HSE06 predicts that orthorhombic Ir2Si in Pnma has a heat of formation of -0.62 eV/atom.